Calculations on Zr(NEtMe)4 adsorbed on amorphous SiO2 with 4.1 OH per nm² (coverage 0.69 per nm², intact) with r2SCAN+rVV10 (remark: one small patch, and a learned potential made the glass; the surface is metastable, as it has a lower form; at best metastable, as a reacted form is lower in r2SCAN+rVV10) yield a surface deformation energy of 0.39 eV, an energy cost of distorting the adsorbate from its free geometry to its adsorbed geometry of 0.37 eV, an interaction energy of the deformed adsorbate and surface of -2.24 eV and a nonlocal dispersion contribution to the adsorption energy of -0.68 eV.